First-principles data

PBEsol gives Ti GB diffusion, Σ5 (001) twist boundary in fcc Rh (remark: the same calculation in r2SCAN missed its lab check; may depend on the cell's width) an activation energy difference relative to bulk diffusion, along the easiest direction of -2.03 eV and a ΔQ + E_seg for the direction of lowest activation energy, with ΔQ = Qgb − Q_bulk of -2.18 eV.

r²SCAN predicts that Hf diffusion along the coincidence interface of Cu(111) with Ti-terminated TiN(111) (matched at 4:3 surface cells, rotated by 30°, TiN strained by -2.4% and -2.4%) (remark: this method missed its lab check; an idealized interface; may depend on the cell's width) has an activation energy difference relative to bulk diffusion, along the easiest direction of -0.47 eV and a ΔQ + E_seg for the direction of lowest activation energy, with ΔQ = Qgb − Q_bulk of -0.52 eV.